Calculated properties

When a P dopant on an Al site in wurtzite AlN (No. 186) (charge -1, spin 1/2, about Cs symmetry, nucleus: Al with 4 N at 1.82 to 1.91 Å, 3.5 Å from the atom with the most spin, mean of 2 alike) is calculated with PBEsol on HSE06 geometries (remark: this charge is never the stable one), the ²⁷Al quadrupolar coupling constant is -6.38 MHz and the local spin population from Voronoi analysis is 0.004 electrons.
We ran r²SCAN on interstitial hydrogen in amorphous InGaZnO4 quenched at 3 K/ps (electron chemical potential at the CBM, ½H2 as the reservoir) (remark: a learned potential made the glass; not checked against measurements; some of its traps are shallow in r2SCAN, and may ionise in a larger cell) and found that its standard deviation of the defect formation energy across sites (q = -1) is 0.31 eV.
We ran r²SCAN+rVV10 on BuPO3H2 adsorbed on bare RuO2(110) (coverage 0.85 per nm², reacted: split into C4H10PO3 (on Ru) and H (on O), 1 O-H bond opened) (remark: this method missed its lab check; the slab's magnetism is unchecked; the slab's magnetism is probably much exaggerated; other products may be lower) and found that its adsorption energy of the reacted state relative to the gas-phase molecule (negative if exothermic) is -3.95 eV.
We ran r²SCAN on monoclinic HfO2, space group P21/c, with Ti substituted on 6.25% of the cation sublattice (coherent with the (001) plane of the polar phase at +3% biaxial strain, in its own most stable orientation, one SQS supercell (Hf30Ti2O64)) (remark: not checked against measurements) and found that its smallest of the three pseudocubic lattice parameters is 5.071 Å, its intermediate axis length of the pseudocubic unit cell is 5.161 Å and its longest cell edge in the pseudocubic setting is 5.399 Å.
We ran RPBE on C15 Al2Ca (Fd-3m) (remark: not checked against measurements) and found that its Sharvin conductance per unit area through the (001) plane is 0.652 ×10¹⁵ S/m², its Sharvin conductance per unit area through the (110) plane is 0.651 ×10¹⁵ S/m², its Sharvin conductance per unit area through the (111) plane is 0.603 ×10¹⁵ S/m² and its orientation-averaged ballistic conductance per unit area is 0.647 ×10¹⁵ S/m².
We ran r²SCAN on the P interstitial in zinc-blende AlAs (No. 216) (in the lowest-energy configuration along its migration path) (remark: a rival form or path lies close; not checked against measurements) and found that its algebraically smallest eigenvalue of Pij, the elastic dipole tensor, in the +1 charge state with EF at the valence-band edge (positive if the crystal expands) is 4.8 eV, its intermediate principal component of the defect elastic dipole in charge state +1, Fermi energy at the valence-band maximum, positive for a defect that expands the host is 8.6 eV and its P1 in the +1 charge state for EF = Ev (elastic dipole principal values ordered P1 ≥ P2 ≥ P3, positive for dilatation of the crystal) is 17.4 eV.
When breakdown of Mo(C6H6)(CO)3* into Mo(C6H6)(CO)2* and CO* on an Mo(110) surface carrying a preadsorbed O layer of 11.4 atoms per nm² (1.75 nm² surface supercell) is calculated with harmonic transition-state theory on RPBE//rev-vdW-DF2 (remark: the layer rearranges into a higher form than its reference, and a lower one may exist; the layer has a lower arrangement that the search missed), the log10(k_rev/s⁻¹) at 300 °C, per site at unit coverages is 1.4.
When thermal ALD of NbSi2 on Si-terminated NbSi2(10-12) from NbI5, then SiH4, then H2 (doses: 10 Pa for 2 s then 100 Pa for 10 s then 100 Pa for 10 s, with 5 s purges) is calculated with a mean-field microkinetic model on optB88-vdW//rev-vdW-DF2 (worse than guessing on published processes) (remark: this model missed its lab check; saturation is unsure, as dense layers rebuild the surface; etching; that may be false, as this functional puts deposition too far uphill; the amount may depend on the film's assumed reach; the outcome rests on a by-product's vapour pressure, which is very unsure), the net Nb gain per ALD cycle at a substrate temperature of 200 °C is -5.0 atoms/nm² and the net Si gain per ALD cycle at a substrate temperature of 200 °C is -10 atoms/nm².
When the reaction BCl3(g) + H* → BCl2* + HCl(g) (exchange with a surface group; the two bonds swap partners) at a surface Ge atom next to Si on H-covered Si(001)-2×1 (2.36 nm² cell) is calculated with r²SCAN+rVV10 (remark: not checked against measurements), the E_ads before reaction (negative = bound) is -0.25 eV, the reaction energy ΔE, separated reactants → separated products is 0.53 eV, the energy change from separated reactants to products still adsorbed on the surface is 0.35 eV and the ΔE_des of the gaseous product is 0.19 eV.
We ran HSE06 on polar orthorhombic ZrO2 (space group Pca2_1) with 3.12% of the cations replaced by Y and 3.12% by Nb (cell and ions relaxed to zero stress, single Zr30YNbO64 SQS cell, single-domain state, 1 along the long axis, 3 along P measured from the fluorite phase) (remark: not checked against measurements) and found that its elastic stiffness C11 is 334 GPa, its elastic stiffness C22 is 397 GPa, its elastic stiffness C33 is 390 GPa, its elastic stiffness C23 is 128 GPa, its elastic stiffness C13 is 95 GPa and its elastic stiffness C12 is 127 GPa.
When the reaction SiCl2(g) + Cl* → SiCl3* (insertion in a surface bond) at a surface Si atom that is rebonded to a step on Cl/Si(001)-(2×1) with rebonded SB-type steps (surface cell area 4.73 nm²) is calculated with rev-vdW-DF2//r²SCAN+rVV10 (remark: not checked against measurements), the E_ads before reaction (negative = bound) is -0.61 eV and the product energy referenced to the separated reactants is -1.71 eV.
We ran DD-PBE0 on HSE06 geometries on an O interstitial next to a Si dopant on an In site in bixbyite In2O3 (No. 206) (charge +2, spin 1/2, on the In site with 6 O at a mean 2.19 Å, about C1 symmetry, nucleus: O with 1 O at 1.32 Å and 3 In at 2.21 to 2.49 Å, 1.32 Å from the atom with the most spin) and found that its isotropic ¹⁷O HFCC is -30.9 MHz, its electron–nuclear dipolar coupling constant T for ¹⁷O (A∥ = A_iso + 2T) is -61.8 MHz, its oxygen-17 quadrupole coupling constant (QCC) is -14.6 MHz and its local spin population from Voronoi analysis is 0.339 electrons.
We ran r²SCAN+rVV10 with PBEsol's Born charges and ε∞ on TiO2 in the rutile structure ((110) film strained 25% of the way to the lattice of WO2, space group Imma, the ideal rutile cell's axes a ≤ b, single domain at 0 K and fixed strain) (remark: this method missed its lab check; undoped rutile TiO2 comes out much too soft) and found that its average total (electronic + ionic) dielectric constant is 174, its out-of-plane static dielectric constant is 137, its total (electronic + ionic) dielectric constant along a is 144, its total (electronic + ionic) dielectric constant along b is 144 and its c-axis static κ is 233.
We ran HSE06 on Si_i (intralayer) in free-standing monolayer 2H-MoTe2 (remark: not checked against measurements) and found that its formation energy when neutral (from diamond-structure Si) is 0.93 eV.
We ran r²SCAN+rVV10 on the hydroxylated (101) surface of α-cristobalite SiO2, initially with 4.9 single silanol groups nm⁻², after adsorbing 1.2 HF nm⁻² (surface unit cell of 1.63 nm²) and found that its surface-modification-induced change in vacuum level relative to the electrostatic potential at the slab center is 0.31 eV.
We ran r²SCAN on interstitial hydrogen in amorphous indium gallium oxide (In:Ga = 2:1) (defect charge -1, hydroxyl bridging Ga and In via its O, with bonds of 1.92 and 2.11 Å respectively, H to next O 2.19 Å) (remark: a learned potential made the glass; this method's wavenumbers just missed their lab check) and found that its ν_O-H (harmonic) is 3686 1/cm, its r(O–H) is 0.967 Å and its Bader net charge on hydrogen is 0.57 e.